PBEsol on rescaled r2SCAN geometries gives an extra C atom in amorphous W4N (in one cell, at the most stable site, with nearby atoms W 2.14, W 2.14, W 2.17, W 2.26, W 2.29, W 2.42, W 2.43 Å away, without zero-point energy) (remark: not checked against measurements; a learned potential made the glass) a per-atom solution energy at the ground-state site, relative to diamond of -1.19 eV. rev-vdW-DF2//r2SCAN+rVV10 gives aniline adsorbed on fluorinated bixbyite Y2O3(111), with 9.3 F per nm² (undissociated, 0.52 molecules/nm²) (remark: not checked against measurements; one of several forms of this termination) an adsorption energy, negative when adsorption is favourable of -0.96 eV. r2SCAN molecular dynamics gives the recoil ejection of Cl from the surface of H/Si(100)-(2×1) (1 H per dimer atom) + HCl (5.1 nm⁻²) (1.18 nm² slab at 0 K, outermost Cl with 1 bond to substrate Si, launched at 4.585 eV along the outward normal, single run) a ΔE$_{pot}$(t = 10.37 fs) of 0.51 eV, a ΔE$_{pot}$(t = 22.62 fs) of 1.34 eV, a ΔE$_{pot}$(t = 38.02 fs) of 2.08 eV, a ΔE$_{pot}$(t = 60.02 fs) of 2.63 eV, a ΔE$_{pot}$(t = 123.82 fs) of 3.38 eV and a ΔE$_{pot}$(t = 233.82 fs) of 3.29 eV. r²SCAN predicts that a C dopant on an O site (C$_\text{O}$) in m-ZrO$_{2}$ (on O bonded to 3 Zr at 2.09 Å on average, magnetization 2 μB per cell at charge +2 and 1 μB per cell at charge +1, not the lowest-energy form at charge +2) (remark: one charge is never the lowest (negative U); such values missed their lab check) has an emission bandwidth at 0 K for electron capture by a center of charge +2 of 0.49 eV. rev-vdW-DF2//r2SCAN+rVV10 predicts that the etch step (*Ge)2(*GeH)GeCl + Cl(g) → (*Ge)2GeCl2 + *GeH• (Cl• breaking the Ge-Ge dimer bond) on Ge(100)-(2×1):H with one H on each dimer atom (1.28 nm² supercell) (remark: not checked against measurements; without the halogen atom's spin-orbit coupling) has an E(product) − E(separated reactants) of -1.88 eV. RPBE//rev-vdW-DF2 gives SiH$_{3}$N(CH$_{3}$)$_{2}$* dissociating to SiH$_{2}$N(CH$_{3}$)$_{2}$* + H* on Co/Si-terminated CoSi(100) at 0.6 iPr-dad/nm² (1.56 nm² cell, iPr-dad: 1,4-diisopropyl-1,4-diazabutadiene) (remark: the clean surface's cell may differ in width; the top lies below the separated reactants or products) a transition-state destabilization relative to the clean surface, both energies referenced to the gas (positive = less stable) of 0.07 eV. r2SCAN+rVV10 gives initially bare Rh(100), after adsorbing 3.5 S per nm² (1.15 nm² cell) (remark: its electronic state is in doubt) a number of severed backbonds in the slab cell of 0. r2SCAN+rVV10 on rev-vdW-DF2 geometries predicts that an ordered monolayer of the thiol C12H23F3S (R-SH → RS* + ½ H2, R = 12,12,12-trifluorododecyl) on bare Ir(111) substrate (3.93 molecules/nm², 1 per cell) (remark: not checked against measurements) has a φ (uncoated substrate) of 5.63 eV.